Formula & Case & Theory & Remark & Computed VBM–CBM gap (counting any defect levels) [eV] \\
\hline
non-polar orthorhombic (Pbcn) HfO2 with Mg on 6.25% of the cation sites and Ta on 12.5% of the cation sites & stress-free, one quasi-random Hf26Ta4Mg2O64 cell & HSE06 on r2SCAN+rVV10 geometries & not checked against measurements & 5.49 \\